Q: What does DFT-PBEsol give for the (101) surface of epsilon-TiH2 (I4/mmm) (10.1 Å film)?
A: The DOS within ~0.2 eV of EF is 0.526 states/eV per atom.

Task: estimate the PET-OMat-S (machine-learned potential) result for P_Si in CsCl-type RuSi (Pm-3m) (1 out of 16).
Answer: substitution energy E_sub 0.9 eV

Q: What does DFT-PBEsol give for ZrTiO4 (P21/m)?
A: The volumetric mass density is 5.250 g/cm³, the mean nearest-neighbour distance is 1.970 Å, the a-axis lattice constant is 5.637 Å, the lattice constant b is 3.369 Å, the c lattice constant is 7.212 Å and the β angle of the conventional unit cell is 110.3 degrees.
Measurements on ZrTiO4 (orthorhombic, Pbcn) find a density of 5.15 g/cm³ (theoretical density from unit cell).

Task: estimate the DFT-PBEsol result for Lu_La (next to 2 In, 2 La, 12 Ru and 4 Si) in La2Ru6InSi3 (Pmm2) (1 out of 4).
Answer: a-axis lattice constant 3.678 Å, lattice constant b 5.552 Å, c lattice constant 10.03 Å, ⟨d⟩ from the doped site to its 20 NNs 3.432 Å and relative change in mean atomic volume -1.601 %

Q: What does r2SCAN+D3(BJ)-ATM give for a two-dimensional crystal of NbMoSe4 (Cm) (2-layer-thick film)?
A: The cleavage energy Ecl is 0.4 J/m^2.

Q: What does DFT (LDA) give for Ga_Si (site 1 of 2) in PtPdSi2 (Pmn2_1) (1 out of 16)?
A: The DOS within ~0.4 eV of EF is 0.250 states/eV per atom.

Q: What does PET-OMat-S (machine-learned potential) give for Hf2ZrC3 (P-3m1)?
A: The mean atomic volume is 13 A^3/atom.

Task: estimate the PBE+D3(BJ) result for a two-dimensional crystal of TlGaS2 (P3m1) (2-layer-thick film) (remark: doubtful).
Answer: E_vac − E_CBM 6.1 eV

Task: estimate the HSEsol result for the (11-20) surface of α-GeTe (R3m) (6.3 Å film).
Answer: ionization potential (IP) 5.3 eV

Task: estimate the SevenNet-l3i5+D3(BJ) (machine-learned potential) result for As_O in LiInO2 (R-3m) (1 out of 14).
Answer: substitution energy E_sub 4.5 eV

Q: What does DFT-PBEsol give for LiLaSnP2 (Pmmm)?
A: The incompressibility is 66 GPa.

Q: What does DFT-r2SCAN give for a neutral Al-on-P antisite (site 7 of 8) in In3Al5P8 (Cm) (32-atom cell, from the pure elements) (remark: doubtful: it includes the strain energy of another functional's geometry)?
A: The energy of formation is 4.0 eV.

Task: estimate the DFT-PBE result for neutral Vac_B (site 3 of 4) in WCrB8 (C2/m) (30-atom supercell, referenced to the pure elements).
Answer: energy of formation 2.8 eV

Q: What does DFT-PBE give for Au_Ir in TaIrCo2 (P4/mmm) (1 out of 8)?
A: The substitution energy E_sub is 1.1 eV.

Task: estimate the rVV10 result for a sheet of SnGeSe2 (Pmc21) (2 layers) (remark: doubtful).
Answer: cleavage energy Ecl 0.6 J/m^2

Task: estimate the DFT-PBEsol result for a (100) slab of Ga4AlAs5 (I-4) (13.5 Å slab).
Answer: ionization potential (IP) 4.5 eV

Task: estimate the DFT-PBEsol result for a (001) slab of NaReO4 (I4_1/a) (8.7 Å slab).
Answer: surface energy σ 0.2 J/m^2

Q: What does DFT-PBEsol give for O substituting for N in rock-salt ScN (Fm-3m) (1 in 16)?
A: The substitution energy E_sub is -3.1 eV.

Task: estimate the PBE+D3(BJ) result for AlVTe4 (P2/m).
Answer: magnetic moment 0.2 μB/atom

Task: estimate the DFT-HSE06 result for the (110) surface of NaH (Fm-3m) (8.5 Å film).
Answer: calculated band gap 3.6 eV

Task: estimate the DFT-r2SCAN result for GeSi5 (Imm2).
Answer: formation enthalpy 0.0 eV/atom

Q: What does DFT-PBE give for In_Zn in ZnO (F-43m) (1 out of 16) (remark: doubtful)?
A: The substitution energy E_sub is 0.5 eV.

Task: estimate the WC result for a neutral Sr vacancy in SrLaGaO4 (Imm2) (under -1.5% of biaxial strain in the (100) plane, 35-atom cell, from the pure elements) (remark: doubtful: it includes the strain energy of another functional's geometry).
Answer: energy of formation 8.9 eV

Task: estimate the vdW-DF2 result for a (11-20) slab of MgSnSSe (R3m) (5.9 Å slab).
Answer: ionization potential (IP) 5.0 eV

Q: What does MACE-MPA-0 (machine-learned potential) give for ZrTiFe2H2 (Amm2) (remark: without LO-TO splitting)?
A: The highest Γ-point phonon frequency is 1184 cm^-1.

Q: What does DFT (LDA) give for PbSiC2 (P3m1)?
A: The calculated widest band gap in the vicinity of the Fermi level is 0.398 eV and the calculated gap between the highest occupied and lowest unoccupied levels is 0.398 eV.

Task: estimate the SevenNet-0 (machine-learned potential) result for CdHgGa2Al2Te8 (C2).
Answer: mean atomic volume 34 A^3/atom

Task: estimate the DFT-PBE result for a (001)-oriented film of HfTa2Si6 (~13 Å thick ({0001} of the parent hexagonal lattice)).
Answer: calculated band gap 0.0 eV

Task: estimate the RPBE result for the (101) surface of CuO (P42/mmc) (10.3 Å film).
Answer: DOS within ~0.2 eV of EF 0.621 states/eV per atom

Task: estimate the DFT-PBE result for a (110) slab of CoNi2Cu3 (Pmmm) (8.2 Å slab).
Answer: calculated band gap 0.0 eV

Q: What does PET-MAD-S 1.6 (machine-learned potential) give for HfWN2 (P-6m2)?
A: The formation enthalpy is -1.0 eV/atom.

Q: What does DFT-r2SCAN give for a neutral Li interstitial in wurtzite AlN (P63mc) (48-atom cell, from the pure elements)?
A: The energy of formation is 4.4 eV.